[LDA] NaTl, (110) film, about 8 Å thick, with Pb for the outermost Na (remark: doubtful): electronic DOS in a window of about ±0.2 eV centered on the Fermi energy = 0.467 states/eV per atom
[rev-vdW-DF2] HfTe2 in P-3m1, sheet, 5 layers: electronic DOS in a window of about ±0.2 eV centered on the Fermi energy = 0.187 states/eV per atom
[PBE] Ti2NbN3 in I4/mmm: electronic DOS in a window of about ±0.2 eV centered on the Fermi energy = 0.427 states/eV per atom
[PBE+D3(BJ)] WMoTe4 in Pmn21, sheet, 3 layers: electronic DOS in a window of about ±0.2 eV centered on the Fermi energy = 0.246 states/eV per atom
[LDA] NiPdGe2(010) slab in Pmn2_1, thickness t = 11.3 Å: electronic DOS in a window of about ±0.2 eV centered on the Fermi energy = 0.453 states/eV per atom
[PBEsol] gallium bismuthide (GaBi), thin film exposing the (110) face, t ≈ 11 Å, outermost Bi atoms replaced with As (remark: doubtful): electronic DOS in a window of about ±0.2 eV centered on the Fermi energy = 0.076 states/eV per atom
[vdW-DF2] TiTa2(0001) slab in P-3m1, thickness t = 5.7 Å: electronic DOS in a window of about ±0.2 eV centered on the Fermi energy = 1.300 states/eV per atom
[PBEsol] PtNi5(100) slab in C2/m, thickness t = 12.2 Å: electronic DOS in a window of about ±0.2 eV centered on the Fermi energy = 1.693 states/eV per atom, spin polarisation near the Fermi level = -77.05 %, largest on-site spin moment = 0.823 μB
[PBE] AuCu5, (001) film, about 13 Å thick ({111} on the underlying cubic axes): electronic DOS in a window of about ±0.2 eV centered on the Fermi energy = 0.308 states/eV per atom
[rVV10] vanadyl molybdate (VMoO5) in P4/n, 2D form, 2-layer-thick film: electronic DOS in a window of about ±0.2 eV centered on the Fermi energy = 0.097 states/eV per atom, spin polarisation near the Fermi level = 38.86 %, largest on-site spin moment = 0.586 μB
[r2SCAN] PtAuSn2(11-20) slab in P-3m1, thickness t = 8.6 Å: electronic DOS in a window of about ±0.2 eV centered on the Fermi energy = 0.592 states/eV per atom
[LDA] Ta3Ge2Si4 in C222, (001) surface, 20.0 Å film: electronic DOS in a window of about ±0.2 eV centered on the Fermi energy = 0.561 states/eV per atom
[PBE] Ga2AuBi3(11-20) slab in P6/mmm, thickness t = 5.4 Å (remark: doubtful): electronic DOS in a window of about ±0.2 eV centered on the Fermi energy = 0.587 states/eV per atom
[PBEsol] Mn2SiGe in P2_1: electronic DOS in a window of about ±0.2 eV centered on the Fermi energy = 0.684 states/eV per atom, spin polarisation near the Fermi level = -42.51 %, largest on-site spin moment = 1.081 μB
[PBE] AgAl5 in C2/m, (100) surface, 14.1 Å film (remark: doubtful): electronic DOS in a window of about ±0.2 eV centered on the Fermi energy = 0.391 states/eV per atom
[LDA] RhAsI in P3m1, 2D form, 2-layer-thick film: electronic DOS in a window of about ±0.2 eV centered on the Fermi energy = 0.608 states/eV per atom
[PBE] rutile vanadium dioxide(100) slab, thickness t = 9.2 Å: electronic DOS in a window of about ±0.2 eV centered on the Fermi energy = 0.402 states/eV per atom, spin polarisation near the Fermi level = 97.93 %, largest on-site spin moment = 1.371 μB
[LDA] TiGeSi in Imm2, (010) surface, 8.7 Å film: electronic DOS in a window of about ±0.2 eV centered on the Fermi energy = 0.455 states/eV per atom
[PBEsol] hcp Mn in P63/mmc, (0001) surface, 12.0 Å film (remark: doubtful): electronic DOS in a window of about ±0.2 eV centered on the Fermi energy = 1.102 states/eV per atom
[SCAN] AgCuAl3 in P3m1, (11-20) surface, 8.4 Å film (remark: doubtful): electronic DOS in a window of about ±0.2 eV centered on the Fermi energy = 0.236 states/eV per atom
[LDA (VWN)] 4H-copper(0001) slab in P6_3/mmc, thickness t = 6.2 Å (remark: doubtful): electronic DOS in a window of about ±0.2 eV centered on the Fermi energy = 0.349 states/eV per atom
[PBE] CoAg2Cu(110) slab in P4mm, thickness t = 3.8 Å: electronic DOS in a window of about ±0.2 eV centered on the Fermi energy = 0.586 states/eV per atom, spin polarisation near the Fermi level = -59.43 %, largest on-site spin moment = 1.783 μB
[PBEsol] Fe2Mn(0001) slab in P-3m1, thickness t = 6.0 Å (remark: not the ground state; doubtful): electronic DOS in a window of about ±0.2 eV centered on the Fermi energy = 1.358 states/eV per atom, spin polarisation near the Fermi level = -15.37 %, largest on-site spin moment = 1.268 μB
[PBE] TaVN2 in P-6m2 (remark: doubtful): electronic DOS in a window of about ±0.2 eV centered on the Fermi energy = 0.088 states/eV per atom
[WC] dicobalt carbide (Co2C) in Pnnm, (100) surface, thickness t = 10.8 Å: electronic DOS in a window of about ±0.2 eV centered on the Fermi energy = 0.940 states/eV per atom, spin polarisation near the Fermi level = -38.69 %, largest on-site spin moment = 0.920 μB
[LDA] tetragonal molybdenum disilicide(001) slab, thickness t = 7.8 Å: electronic DOS in a window of about ±0.2 eV centered on the Fermi energy = 0.504 states/eV per atom
[PBE] CuAu-type NiPt(101) slab, thickness t = 8.7 Å: electronic DOS in a window of about ±0.2 eV centered on the Fermi energy = 1.566 states/eV per atom, spin polarisation near the Fermi level = -59.92 %, largest on-site spin moment = 0.853 μB
[r2SCAN+SOC] NbAlMo in P3m1, (11-20) surface, 11.3 Å film: electronic DOS in a window of about ±0.2 eV centered on the Fermi energy = 0.692 states/eV per atom
[PW91] rock-salt hafnium nitride(001) slab in Fm-3m, thickness t = 6.8 Å: electronic DOS in a window of about ±0.2 eV centered on the Fermi energy = 0.337 states/eV per atom
[PBEsol] Li3Ag in P63/mmc, (0001) surface, 7.0 Å film: electronic DOS in a window of about ±0.2 eV centered on the Fermi energy = 0.538 states/eV per atom
[r2SCAN] NiAs-type chromium antimonide(10-10) slab, thickness t = 13.9 Å: electronic DOS in a window of about ±0.2 eV centered on the Fermi energy = 0.415 states/eV per atom, largest on-site spin moment = 3.329 μB
[PBE] Ta2CuAl in Pmmm, (110) surface, 4.6 Å film: electronic DOS in a window of about ±0.2 eV centered on the Fermi energy = 1.234 states/eV per atom